[GGA-PBEsol] Mo2SeS3, isolated sheet, +1.6% uniaxial strain along a shortest lattice vector, other dimensions held: mean distance to the nearest neighbour = 2.410 Å, height between the outermost atoms = 3.421 Å, shortest distance from Se to its first shell of neighbours = 2.516 Å, longest distance from Se to its first shell of neighbours = 2.524 Å
[PET-OMat-S (machine-learned potential)] CrMnPt2Cd2 (space group R3m, #160) (remark: not the ground state): bulk modulus = 110 GPa
[HSE06@PBE] CdPTe3 (space group C2/m, #12): calculated band gap = 0.90 eV
[GFN1-xTB (tight binding)] Ge7Si3 (space group R3m), -1.5% biaxial strain in the (0001) plane: volume = 23.1 Å³/atom
[PBE+D3(BJ)] MoSeTe (space group R3m, #160): lowest optical phonon at the zone centre (negative if imaginary) = 138.5 cm⁻¹
[PET-OMAD-S (machine-learned potential)] SrLaCuO4 (space group Cmmm, #65), -1.6% biaxial strain in the (001) plane: volume = 12.9 Å³/atom
[GGA-PBE] GaAlAs2 (space group R3m, #160), on the lattice of GaAlP2: mean distance to the nearest neighbour = 2.383 Å, mean distance from the As site to its 4 nearest neighbours = 2.384 Å
[SCAN] Li2TaNbO6 (space group R-3) (remark: doubtful: it includes the strain energy of another functional's geometry): energy of formation = -2.91 eV/atom
[GGA-PBEsol] Pb2TiMnO6 (space group P4/mmm): density of states within about 0.2 eV of the Fermi level = 0.153 states/eV per atom, spin polarisation near the Fermi level = 93.66 %, largest spin moment on one atom = 2.679 μB
[GFN1-xTB (tight binding)] In2GaN3 (space group Cc): volume = 15.7 Å³/atom
[GGA-PBE] RuNiAl2 (space group P4/mmm): density of states within about 0.2 eV of the Fermi level = 0.345 states/eV per atom, mean Fermi velocity = 5.331 10⁵ m/s
[GFN1-xTB (tight binding)] SnGe3 (space group P-3m1, #164), -0.8% biaxial strain in the (0001) plane: lowest optical phonon at the zone centre (negative if imaginary) = 28.23 cm⁻¹
[GGA-PBE] InAlNSb (space group Cm): density of states within about 0.2 eV of the Fermi level = 0.301 states/eV per atom, mean Fermi velocity = 5.068 10⁵ m/s
[PET-OMat-S (machine-learned potential)] NbFeN2 (space group P-4m2, #115) (remark: without LO-TO splitting): top optical phonon = 519 cm-1
[GGA-PBEsol] Fe3CoPt3Ni (space group P2/m, #10): net moment = 1.49 μB/atom
[MACE-MPA-0 (machine-learned potential)] TaNbAl6 (space group Cmmm, #65), -1.5% biaxial strain in the (010) plane: energy relative to the unstrained cell = 8.857 meV/atom, mean in-plane stress, positive in tension = -6.393 GPa
[GGA-PBE] Ni2B (space group I4/mcm, #140), -1% biaxial strain in the (100) plane: lattice constant c = 4.223 Å, density = 8.147 g/cm³, mean distance to the nearest neighbour = 2.119 Å, shortest distance from Ni to its first shell of neighbours = 2.122 Å, longest distance from Ni to its first shell of neighbours = 2.711 Å; vs experiment: unstrained Ni2B (CuAl2 type (C16), I4/mcm): a = 4.98, c = 4.24 Å; unstrained Ni2B (I4/mcm): density = 8.03 g/cm³ (X-ray)
[r2SCAN+SOC] LiBaP (space group P-62m, #189), +2.4% biaxial strain in the (0001) plane: volume = 26.8 Å³/atom
[GFN1-xTB (tight binding)] Mo4S3Se4Te (space group Cm, #8), +0.8% uniaxial strain along [010]: mean electron mass = 0.79 m_e
[DFT-LDA] IrPdSi2 (space group Pmc2_1, #26): density = 10.38 g/cm³, mean distance to the nearest neighbour = 2.402 Å, lattice constant a = 3.470 Å, lattice constant b = 6.035 Å, lattice constant c = 5.423 Å, mean distance from the Ir site to its 10 nearest neighbours = 2.613 Å
[PBE0] HgZnSe2 (space group P3m1, #156): calculated smallest direct gap = 1.076 eV
[GGA-PBE] rock-salt LiBr (space group Fm-3m): bulk modulus = 26 GPa; vs experiment: bulk modulus = 23.8 GPa
[GGA-PBEsol] AuCuSn2 (space group P3m1, #156), -2% uniaxial strain along [0001]: volume = 20.1 Å³/atom
[GGA-PBEsol] Hf5SnN6 (space group C2/m, #12), -2.4% biaxial strain in the (010) plane: lattice constant a = 5.495 Å, lattice constant b = 9.846 Å, lattice constant c = 5.499 Å, density = 12.96 g/cm³, mean distance to the nearest neighbour = 2.223 Å, longest distance from Hf to its first shell of neighbours = 2.285 Å
[RPBE] Ti3CrMo2N6 (space group P-6), +1.5% biaxial strain in the (0001) plane: net moment = 0.05 μB/atom
[SevenNet-0 (machine-learned potential)] C3Si7 (space group Imm2, #44): volume = 13.5 Å³/atom
[GGA-PBEsol] Si2VMo2N5 (space group R3m), +0.75% uniaxial strain along [0001]: volume = 8.8 Å³/atom
[GGA-PBEsol] KNaGeF6 (space group F-43m, #216), -0.5% biaxial strain in the (001) plane (remark: without LO-TO splitting): top optical phonon = 598 cm-1
[r²SCAN] WMo6CrN8 (space group Pm), -1% biaxial strain in the (001) plane: calculated band gap = 0.00 eV
[MACE-MPA-0 (machine-learned potential)] Ru3Pd2Ge2Si3 (space group Cmmm, #65): volume = 13.7 Å³/atom
[SCAN] Cu8SbAs3 (space group Amm2) (remark: doubtful: it includes the strain energy of another functional's geometry): energy of formation = 0.01 eV/atom
[DFT-LDA] Al3B5N8 (space group Pmm2, #25), at 1 GPa: volume = 9.4 Å³/atom